Calculated properties

r2SCAN on r2SCAN+rVV10 geometries predicts that a surface Al atom (bonded to 6 O; 3.1 Å below the surface's top heavy atom; one of 10 alike) of hydroxylated α-Al2O3(1-102) surface with 4.1 terminal and 4.1 bridging OH groups per nm² has a ground-state Bader charge of Al of 2.51 e, a Bader charge on Al in the core-hole state, including the charge of the hole of 2.95 e and an initial-state ΔBE(Al 2p3/2) range across like atoms (max − min) of 0.27 eV.